According to r2SCAN+rVV10, perovskite CaTiO3 with 2 In substituting for Ti and 1 O vacancy per 8 formula units (minimum-energy configuration among those examined, symmetry P1, at zero applied stress) (remark: not checked against measurements) has an effective coordination number of In of 5.4, a largest displacement of In from its ideal site of 0.10 Å, a mean bond length of Ti of 1.938 Å, a shortest bond of Ti of 1.779 Å, an effective coordination number of Ti of 5.5 and a largest displacement of Ti from its ideal site of 0.20 Å.